First-principles data

With r2SCAN with half a core hole, we obtain for the mean spectrum of 8 random O atoms in InGaZnO4 with an amorphous structure (sample 4, generated by quenching, no defect introduced, smeared by 1 eV, energy axis anchored to the peak position measured for ZnO) (remark: such values missed their lab check; a learned potential made the glass) an O K-edge onset energy (σ = 0.25 Mb) of 531.97 eV, an intensity-weighted mean energy of the O K-edge absorption (528–548 eV) of 538.88 eV, an oxygen K-edge absorption peak energy (1st of 2 peaks) of 534.6 eV and an energy position of oxygen K-edge XANES peak 2 of 2 of 537.0 eV.